Computed values

Pd$_2$BeS$_3$ [I-4m2, No. 119]
functional: r²SCAN
mean free path above which phonons carry half of the heat at room temperature (Boltzmann transport, r²SCAN): 83.2 nm
mean κ$_{lat}$ at room temperature with no phonon–isotope scattering (r2SCAN phonon BTE): 28.13 W m-1 K-1
four-phonon contribution to the total scattering rate of heat-carrying phonons at room temperature (BTE, r2SCAN): 9.6 %
r2SCAN isotope effect P = (κ$_{pure}$ − κ$_{nat}$)/κ$_{nat}$ on the lattice thermal conductivity at room temperature: 10.7 %

YGe2Si6O [R-3m]
functional: r²SCAN
mean free path above which phonons carry half of the heat at room temperature (Boltzmann transport, r²SCAN): 60.1 nm
mean κ$_{lat}$ at room temperature with no phonon–isotope scattering (r2SCAN phonon BTE): 25.33 W m-1 K-1
four-phonon contribution to the total scattering rate of heat-carrying phonons at room temperature (BTE, r2SCAN): 6.2 %

Mg3(SO4)2(OH)2 [P43212]
functional: r²SCAN
mean free path above which phonons carry half of the heat at room temperature (Boltzmann transport, r²SCAN): 17.0 nm
four-phonon contribution to the total scattering rate of heat-carrying phonons at room temperature (BTE, r2SCAN): 32.5 %

SmMnSbO [P4/nmm]
functional: r²SCAN
mean free path above which phonons carry half of the heat at room temperature (Boltzmann transport, r²SCAN): 22.8 nm
four-phonon contribution to the total scattering rate of heat-carrying phonons at room temperature (BTE, r2SCAN): 8.5 %

Pt$_3$CaO$_6$ [Immm, No. 71]
functional: r²SCAN
mean free path above which phonons carry half of the heat at room temperature (Boltzmann transport, r²SCAN): 42.0 nm
four-phonon contribution to the total scattering rate of heat-carrying phonons at room temperature (BTE, r2SCAN): 4.7 %
lattice heat conductivity over linear thermal expansivity (λ$_{lat}$/α) at room temperature with the r2SCAN functional: 2.78 MW/m

HgSrBaGe [Imma, No. 74]
functional: r²SCAN
mean free path above which phonons carry half of the heat at room temperature (Boltzmann transport, r²SCAN): 7.2 nm
four-phonon contribution to the total scattering rate of heat-carrying phonons at room temperature (BTE, r2SCAN): 14.5 %

Ga$_6$Ca$_5$O$_{14}$ [Cmc2$_1$, No. 36]
functional: r²SCAN
mean free path above which phonons carry half of the heat at room temperature (Boltzmann transport, r²SCAN): 31.0 nm
four-phonon contribution to the total scattering rate of heat-carrying phonons at room temperature (BTE, r2SCAN): 13.6 %

Pt$_3$MnO$_8$ [Pmc2$_1$, No. 26]
functional: r²SCAN
mean free path above which phonons carry half of the heat at room temperature (Boltzmann transport, r²SCAN): 142.6 nm
four-phonon contribution to the total scattering rate of heat-carrying phonons at room temperature (BTE, r2SCAN): 2.6 %

V$_3$CuO$_8$ [P-1, No. 2]
functional: r²SCAN
mean free path above which phonons carry half of the heat at room temperature (Boltzmann transport, r²SCAN): 32.5 nm
four-phonon contribution to the total scattering rate of heat-carrying phonons at room temperature (BTE, r2SCAN): 6.6 %

LiSm2IrO6 [P21/c]
functional: r²SCAN
mean free path above which phonons carry half of the heat at room temperature (Boltzmann transport, r²SCAN): 35.9 nm
four-phonon contribution to the total scattering rate of heat-carrying phonons at room temperature (BTE, r2SCAN): 4.7 %

Cu$_2$TlSbS$_4$ [C222$_1$, No. 20]
functional: r²SCAN
mean free path above which phonons carry half of the heat at room temperature (Boltzmann transport, r²SCAN): 2.9 nm
mean κ$_{lat}$ at room temperature with no phonon–isotope scattering (r2SCAN phonon BTE): 0.71 W m-1 K-1
four-phonon contribution to the total scattering rate of heat-carrying phonons at room temperature (BTE, r2SCAN): 27.4 %

Sn$_2$Zn$_3$P$_4$Te [Cmc2$_1$, No. 36]
functional: r2SCAN+rVV10
mean free path above which phonons carry half of the heat at room temperature (Boltzmann transport, r²SCAN): 204.2 nm
four-phonon contribution to the total scattering rate of heat-carrying phonons at room temperature (BTE, r2SCAN): 15.0 %

MnBi$_2$Te$_4$ [R-3m, No. 166]
functional: r2SCAN+rVV10
mean free path above which phonons carry half of the heat at room temperature (Boltzmann transport, r²SCAN): 15.0 nm
four-phonon contribution to the total scattering rate of heat-carrying phonons at room temperature (BTE, r2SCAN): 9.1 %

TiRu$_2$Ge [P4/mmm, No. 123]
functional: r2SCAN+rVV10
mean free path above which phonons carry half of the heat at room temperature (Boltzmann transport, r²SCAN): 16.6 nm
four-phonon contribution to the total scattering rate of heat-carrying phonons at room temperature (BTE, r2SCAN): 9.6 %
increase in lattice thermal conductivity on isotopic purification at room temperature (dispersion-corrected r2SCAN): 16.8 %

VSe [P63/mmc]
functional: r²SCAN
mean free path above which phonons carry half of the heat at room temperature (Boltzmann transport, r²SCAN): 24.0 nm
four-phonon contribution to the total scattering rate of heat-carrying phonons at room temperature (BTE, r2SCAN): 10.5 %
r2SCAN isotope effect P = (κ$_{pure}$ − κ$_{nat}$)/κ$_{nat}$ on the lattice thermal conductivity at room temperature: 6.1 %

AuBa$_2$P [Cmcm, No. 63]
functional: r2SCAN+rVV10
mean free path above which phonons carry half of the heat at room temperature (Boltzmann transport, r²SCAN): 17.2 nm
four-phonon contribution to the total scattering rate of heat-carrying phonons at room temperature (BTE, r2SCAN): 14.5 %

AlFeN$_2$ [P-4m2, No. 115]
functional: r²SCAN
mean free path above which phonons carry half of the heat at room temperature (Boltzmann transport, r²SCAN): 195.4 nm
four-phonon contribution to the total scattering rate of heat-carrying phonons at room temperature (BTE, r2SCAN): 7.8 %

Al$_3$Ga$_3$Os$_5$Ru$_4$Si$_9$ [P-1, No. 2], temperature: 300
functional: r²SCAN
mean free path above which phonons carry half of the heat at room temperature (Boltzmann transport, r²SCAN): 78.6 nm

Re$_2$CrMgLi$_2$B$_6$P$_{12}$ [P31m, No. 157]
functional: r²SCAN
mean free path above which phonons carry half of the heat at room temperature (Boltzmann transport, r²SCAN): 41.5 nm
four-phonon contribution to the total scattering rate of heat-carrying phonons at room temperature (BTE, r2SCAN): 9.2 %

SrZn$_2$As$_2$O$_8$ [P2$_1$/c, No. 14]
functional: r²SCAN
mean free path above which phonons carry half of the heat at room temperature (Boltzmann transport, r²SCAN): 17.1 nm
four-phonon contribution to the total scattering rate of heat-carrying phonons at room temperature (BTE, r2SCAN): 28.8 %

PtNiO$_3$ [P2$_1$/c, No. 14]
functional: r²SCAN
mean free path above which phonons carry half of the heat at room temperature (Boltzmann transport, r²SCAN): 93.1 nm
four-phonon contribution to the total scattering rate of heat-carrying phonons at room temperature (BTE, r2SCAN): 2.8 %

IrIn$_6$O$_{12}$ [R-3, No. 148]
functional: r²SCAN
mean free path above which phonons carry half of the heat at room temperature (Boltzmann transport, r²SCAN): 56.0 nm
four-phonon contribution to the total scattering rate of heat-carrying phonons at room temperature (BTE, r2SCAN): 18.8 %
bulk-normalised phonon thermal conductivity κ$_{ph}$/κ$_{ph}$,bulk at grain size d = 50 nm and T = 300 K (r2SCAN): 57 %

CoBO$_3$ [Ama2, No. 40]
functional: r²SCAN
mean free path above which phonons carry half of the heat at room temperature (Boltzmann transport, r²SCAN): 68.1 nm
four-phonon contribution to the total scattering rate of heat-carrying phonons at room temperature (BTE, r2SCAN): 6.4 %

Al$_4$Mn$_5$CdAs$_4$Se$_6$ [Pm, No. 6]
functional: r²SCAN
mean free path above which phonons carry half of the heat at room temperature (Boltzmann transport, r²SCAN): 139.7 nm
four-phonon contribution to the total scattering rate of heat-carrying phonons at room temperature (BTE, r2SCAN): 19.8 %